Computed values

With HSE06 hybrid DFT, we obtain for the (001) surface of La3NPBi (P21/m) (9.3 Å film) a valence band maximum below the vacuum level of 2.79 eV.
Calculations on Al4SeS5 (Cm) with LMBJ yield an electron effective mass m* of 0.67 m_e.
Calculations on Sn substituting for Ga (next to 3 As and 1 P) in Ga3Al3P2As4 (Pmm2) (1 in 6) with vdW-DF-cx (remark: doubtful: it includes the strain energy of another functional's geometry) yield a substitution energy of 1.55 eV.
Calculations on Mo_Ir in Cr3 Ir1 (Pm-3n) (site fraction 1/8) with r2SCAN meta-GGA yield a lattice constant a of 4.617 Å, an average nearest-neighbor distance at the 12-coordinate dopant site of 2.589 Å and a relative variation of the volume per atom of 0.414 %.
With DFT (PBEsol), we obtain for a neutral Se-on-Pb antisite (site 3 of 7) in Pb7S4Se3 (P1) (28-atom cell) (remark: doubtful: the cell, or its vacuum, may be too small for this result) an average outward displacement of the defect's nearest neighbors of -0.113 Å.
With HISS, we obtain for the (110) facet of Fe2 Ni1 Pt3 (P4/mmm) (7.6 Å thick film) (remark: doubtful: the run may have ended in a false, metastable or unconverged electronic or spin state) a net magnetic moment μ of 1.50 μB/atom.
With r2SCAN+rVV10, we obtain for NiCu5 (Amm2) a D(E) averaged from about 0.2 eV below to about 0.2 eV above EF of 0.435 states/eV per atom.
Calculations on the (10-10) facet of Au1 Cu1 Sn2 (P-3m1) (7.3 Å thick film) with HSEsol yield a WF of 4.35 eV.
Calculations on the (010) facet of Al1 O3 Y1 (Pmc21) (11.3 Å thick film) with N12 yield a valence band maximum below the vacuum level of 5.84 eV.
Calculations on Au2 La1 Ni2 Y2 (P-1) with r2SCAN meta-GGA yield a V/N of 21.9 A^3/atom.
Calculations on Ag substituting for Ir (next to 12 Ir) in MoIr7 (Fm-3m) (1 in 28) with DFT (PBEsol) yield a lattice constant a of 7.689 Å, an average nearest-neighbor distance at the 12-coordinate dopant site of 2.762 Å and a relative variation of the volume per atom of 0.502 %.
With DFT-LDA, we obtain for the (11-20) surface of Ir3Zn (P-6m2) (4.1 Å film) (remark: doubtful: it includes the strain energy of another functional's geometry) a specific surface energy of 3.44 J/m^2.
With DFT-LDA, we obtain for Y substituting for Ti in gamma-TiAl (P4/mmm) (1 in 16) a D(E) averaged from about 0.4 eV below to about 0.4 eV above EF of 0.910 states/eV per atom.
With DFT-LDA, we obtain for the (110) facet of La1 P1 Se1 (Pnma) (10.3 Å thick film) (remark: doubtful: it includes the strain energy of another functional's geometry) a specific surface energy of 0.88 J/m^2.
With GAM, we obtain for Ti2TaAlIr4Co8 (Fmm2) a net magnetic moment μ of 0.61 μB/atom.
Calculations on ordered Zr0.5Ti0.5N (I41/amd) with DFT-LDA (remark: doubtful: it includes the strain energy of another functional's geometry) yield an E_f of -2.10 eV/atom.
With DFT (PBEsol), we obtain for Pb1 Pt6 Sb3 Zn2 (Pm) a D(E) averaged from about 0.4 eV below to about 0.4 eV above EF of 0.374 states/eV per atom, a Hill shear modulus of 39.23 GPa, an E_VRH of 106.8 GPa, a Γ-point frequency of the computational cell's topmost phonon branch of 206.9 cm⁻¹, a ΔH_mix relative to Pt3ZnSb2 (Cmcm) and Pt3ZnPb2 (Cmcm) of -1.528 meV/atom and a ν (Hill average) of 0.362.
Calculations on a neutral Pd vacancy (site 2 of 2) in PtPd3Se8 (C2/m) (36-atom cell, from the pure elements) with r2SCAN+rVV10 (remark: doubtful: the cell, or its vacuum, may be too small for this result) yield an E_form of 2.15 eV.
Calculations on Cu2 Ni2 Rh1 Ta1 (Imm2) with DFT (PBEsol) yield a calculated band gap Eg of 0.00 eV.
With DFT (PBEsol), we obtain for a neutral Mn vacancy in MnB2 (P6/mmm) (24-atom cell) a D(E) averaged from about 0.4 eV below to about 0.4 eV above EF of 0.323 states/eV per atom, a spin polarization near the Fermi level of 18.97 %, a total magnetic moment per cell of 3.668 μ_B and a largest single-site spin moment (m_max) of 2.252 μ_B.
Calculations on the (100) facet of Cd1 Pb1 Se4 Zn2 (I-4) (9.2 Å thick film) with HSE06 hybrid DFT yield a calculated smallest direct gap of 2.931 eV.
Calculations on the (10-10) facet of Mg1 O1 (P63mc) (11.3 Å thick film) with HSE03 yield a valence band maximum below the vacuum level of 5.78 eV. When Mg1 O1 (Fm-3m) is measured, the ionisation energy is 9.1 eV (UPS).
With r2SCAN meta-GGA, we obtain for Bi substituting for Pb in La3PbC (R-3m) (1 in 7) a D(E) averaged from about 0.4 eV below to about 0.4 eV above EF of 0.556 states/eV per atom.
With r2SCAN meta-GGA, we obtain for Hf2V3Fe (P63/mmc) an E_f of -0.08 eV/atom.
With r2SCAN meta-GGA, we obtain for a neutral O vacancy (next to 1 Ga, 1 Mg and 2 V) in MgVGaO4 (Imma) (28-atom cell) an average outward displacement of the defect's nearest neighbors of -0.070 Å and a largest displacement of a host atom of 0.301 Å.
With DFT (PBEsol), we obtain for the (101) facet of Sn2 Ta1 (I4/mcm) (10.8 Å thick film) a D(E) averaged from about 0.2 eV below to about 0.2 eV above EF of 0.604 states/eV per atom.
With r2SCAN meta-GGA, we obtain for Bi_Ge (3-fold site) in Co2 Ge4 La3 (C2/m) (site fraction 1/12) a lattice constant a of 11.59 Å, a unit cell dimension b of 4.247 Å, a unit cell dimension c of 8.341 Å, an average nearest-neighbor distance at the 3-coordinate dopant site of 2.598 Å and a relative variation of the volume per atom of 2.433 %.
With HSE06 hybrid DFT, we obtain for Pt_Zn in ilmenite-type ZnGeO3 (R-3) (site fraction 1/8) a lattice constant a of 4.977 Å, a unit cell dimension c of 14.08 Å, an average nearest-neighbor distance at the 3-coordinate dopant site of 2.158 Å and a relative variation of the volume per atom of 1.870 %.
With HSE06 hybrid DFT, we obtain for the (010) facet of Co2 O7 V2 (C2/m) (12.7 Å thick film) a largest single-site spin moment (m_max) of 2.695 μ_B.
With r2SCAN meta-GGA, we obtain for the (100) facet of Ca3 Zn1 (Pnma) (7.9 Å thick film) a mean nearest-neighbor separation of 3.200 Å, a slab thickness between the outermost nuclei of 6.189 Å and a minimum distance between any two atoms of 3.183 Å.
Calculations on P_S in Ag1 Cu2 S4 Ti1 (I-42m) (site fraction 1/16) with DFT (PBEsol) yield a substitution energy of 1.05 eV.
With OFR2, we obtain for Ga substituting for Pt in PtCoO2 (R-3m) (1 in 7) (remark: doubtful) a D(E) averaged from about 0.4 eV below to about 0.4 eV above EF of 0.239 states/eV per atom.